Calculated properties

compound, case, method, remark, binding energy E_b of the hafnium 4f7/2 level with respect to the vacuum level of the surface without adsorbates (calibrated to one measured line) [eV]
clean m-HfO₂(001), "surface Hf atom (bonded to 4 O and 2 H, and to Si of the adsorbate; 0.8 Å below the adsorbate-free surface's top heavy atom) beside intact adsorbed trisilylamine, surface concentration Γ = 0.95 nm⁻²", HSE06 ΔSCF on r2SCAN+rVV10 geometries, "its lab check passed, but had no case like this; the surface is metastable, as it has a lower form; its calibration, in a metal, may not carry over; at best metastable, as a reacted form is lower; a bond of the surface opens; less sure for a transition metal in a compound", 21.96